First-principles data

A defect pair of a W atom occupying a Hf lattice site and H in an interstitial position in baddeleyite-type HfO2 (net spin 2 μB at charge -1 and 1 μB at charge -2, in a metastable form at charge -2) was studied in HISS (remark: such values missed their lab check), where its vertical excitation energy from the defect level to the CBM, initial charge state -2 equals 1.50 eV.
Within DD-r²SCAN, Li on Ga's site next to interstitial F in wurtzite GaN (P63mc) (net spin 1 μB at charge -2 and 0 μB at charge -3) (remark: the pair isn't bound at some charges; such values missed their lab check) is found to have a vertical excitation energy from the defect level to the CBM, initial charge state -3 of 2.07 eV and a vertical emission energy for radiative capture of a hole by the defect in charge state -3 of 1.63 eV.
A Zr atom occupying an Y lattice site in cubic Y2O3 (Ia-3) (on the Y site with 6 O neighbours at a mean 2.28 Å, net spin 0 μB at charge +1 and 1 μB at charge 0, in a metastable form at charge +1) was studied in r2SCAN (remark: such energies were too low in their lab check), where its vertical excitation energy from the defect level to the CBM, initial charge state 0 equals 1.61 eV.
Within DD-r²SCAN, a Rh atom occupying a Ti lattice site in rutile (TiO2) (net spin 3 μB at charge +2 and 2 μB at charge +1) (remark: depends on the cell's size; the host also self-traps holes; such values missed their lab check) is found to have a Franck-Condon photoionization energy for hole release from charge +2 of 1.33 eV.
Within r2SCAN, a C atom occupying an O lattice site in bixbyite In2O3 (net spin 1 μB at charge +5 and 0 μB at charge +4, in a metastable form at charge +4) (remark: it has rearranged away from the named sites; one charge is never the lowest (negative U); the same atoms are lower as another defect; an unsure charge correction; such energies were too low in their lab check) is found to have a vertical excitation energy from the defect level to the CBM, initial charge state +4 of 1.61 eV.
Within HSE06, a defect pair of a C atom occupying a Si lattice site and an O vacancy in alpha-quartz SiO2 (P3221) (net spin 0 μB at charge -2 and 1 μB at charge -3, in a metastable form at charge -2) (remark: it has rearranged away from the named sites; an unsure charge correction; such energies were too low in their lab check) is found to have a vertical excitation energy from the defect level to the CBM, initial charge state -3 of 2.88 eV and a vertical emission energy for radiative capture of a hole by the defect in charge state -3 of 4.94 eV.
A defect pair of a Ge atom occupying a Si lattice site and a Ti atom occupying a Si lattice site in 4H-SiC (on the hexagonal site of Si and the quasi-cubic site of Si, net spin 0 μB at charge 0 and 1 μB at charge -1) was studied in HSE06 (remark: the pair isn't bound at some charges; such energies were too low in their lab check), where its vertical excitation energy from the defect level to the CBM, initial charge state -1 equals 0.54 eV and its vertical emission energy for radiative capture of a hole by the defect in charge state -1 equals 2.60 eV.
Within HSE06, a Mo atom occupying a Ti lattice site in tetragonal SrTiO3 (I4/mcm) (net spin 2 μB at charge 0 and 3 μB at charge -1) (remark: depends on the cell's size; may include a distortion of the host itself; such energies were too low in their lab check) is found to have a vertical excitation energy from the defect level to the CBM, initial charge state -1 of 1.19 eV and a vertical emission energy for radiative capture of a hole by the defect in charge state -1 of 2.16 eV.
A defect pair of a substitutional C dopant and a substitutional Sb dopant in diamond cubic Si (Fd-3m) (net spin 1 μB at charge 0 and 0 μB at charge -1) was studied in r2SCAN (remark: one charge would lose its carrier to a band; such energies were too low in their lab check), where its vertical excitation energy from the defect level to the CBM, initial charge state -1 equals 0.09 eV and its vertical emission energy for radiative capture of a hole by the defect in charge state -1 equals 0.68 eV.
Within HISS, Fe on La's site in hexagonal La2O3 (P-3m1) (net spin 6 μB at charge +3 and 7 μB at charge +2, in a metastable form at charge +3) (remark: the same atoms are lower as another defect; may be a broken-symmetry spin state; the host also self-traps holes; such values missed their lab check) is found to have a Franck-Condon photoionization energy for hole release from charge +3 of 2.20 eV.
F on O's site in cubic Sc2O3 (Ia-3) (net spin 0 μB at charge +1 and 1 μB at charge 0) was studied in HISS (remark: such values missed their lab check), where its vertical excitation energy from the defect level to the CBM, initial charge state 0 equals 2.08 eV and its vertical emission energy for radiative capture of a hole by the defect in charge state 0 equals 4.57 eV.
Ir on Zr's site in monoclinic ZrO2 (P21/c) (net spin 0 μB at charge -1 and 1 μB at charge -2) was studied in r2SCAN (remark: a lower electronic state was found; one charge is never the lowest (negative U); such energies were too low in their lab check), where its vertical excitation energy from the defect level to the CBM, initial charge state -2 equals 3.44 eV.